Calculated properties

We ran hybrid DFT (HSE06) on Br2 Fr1 K1 in R-3m, rhombohedral and found that its ρ is 3.948 g/cc, its mean nearest-neighbor separation is 3.473 Å, its cell length a is 4.979 Å, its c-axis length is 24.80 Å and its avg. NN distance at the Br site (6 neighbors) is 3.546 Å. When VNiPt2 in P4/mmm is calculated with DFT-PBEsol, the volume is 13.3 Å3/atom. We ran DFT-PBEsol on lithium hexafluoroniobate (LiNbF6) in Fm-3m, cubic and found that its ν (Hill average) is 0.276, its longitudinal wave speed cL in a polycrystal is 4.460 km s⁻¹, its transverse acoustic velocity vT in polycrystalline form is 2.481 km s⁻¹ and its ΘD (elastic) is 333.4 K. We ran sX-LDA on ScAlF6 in R-3 and found that its theoretical Eg is 9.90 eV. We ran TM on Mo1 Si1 V1 in Ima2, orthorhombic (at the lattice parameters of TiMoSi) and found that its N(E) within ~0.2 eV of EF is 1.002 states/eV per atom. When Al1 Co4 Ga2 Ge1 in Pmmm, orthorhombic is calculated with PET-OMat-S (machine-learned potential), the heat of formation is -0.30 eV atom⁻¹. When Li2SrSiO4 in I-42m is calculated with hybrid DFT (HSE06), the theoretical direct gap Eg,dir is 7.411 eV. When LaCu3Al2 in P6/mmm is calculated with DFT (LDA), the volume is 15.9 Å3/atom. We ran DFT (r2SCAN) on Al1 Ga5 N2 P4 in P3m1, trigonal (ε_biax = -0.8% in the (11-20) plane) (remark: without LO-TO splitting) and found that its highest-frequency Γ mode without LO–TO splitting is 648 cm^-1. When alpha-arsenic triselenide (uniaxially strained by -3% along [001], zero transverse strain) is calculated with DFT (LDA) (remark: doubtful: it relaxed to a cell whose proportions differ from the given one's by over 8%), the strain energy Es is 7.169 meV atom⁻¹ and the σ_uniaxial (tensile > 0) is -3.462 GPa. When Au4 K1 Nb2 S8 Tl1 in Pm, monoclinic is calculated with hybrid DFT (HSE06), the lowest ω_opt(Γ) (< 0 if imaginary) is -30.29 cm^-1. We ran hybrid DFT (HSE06) on La1 N2 Ti1 in P4/mmm, tetragonal and found that its N(E) within ~0.2 eV of EF is 0.199 states/eV per atom and its average band velocity magnitude at EF is 5.075 10⁵ m/s. We ran DFT (r2SCAN) on Al3 Ru2 in I4/mmm, tetragonal and found that its lowest ω_opt(Γ) (< 0 if imaginary) is 148.4 cm^-1. We ran optB86b-vdW+SOC on Pd8 Re1 in I4/mmm, tetragonal and found that its N(E) within ~0.2 eV of EF is 1.123 states/eV per atom. When Ga1 In3 P1 Sb3 in Amm2, orthorhombic is calculated with SCAN+rVV10, the N(E) within ~0.4 eV of EF is 0.108 states/eV per atom. When L12 Pt3Ag (ε_biax = +0.8% in the (001) plane) is calculated with DFT (LDA), the average band velocity magnitude at EF is 4.399 10⁵ m/s, the strain energy Es is 1.046 meV atom⁻¹ and the average in-plane normal stress (+ tensile, − compressive) is 1.339 GPa.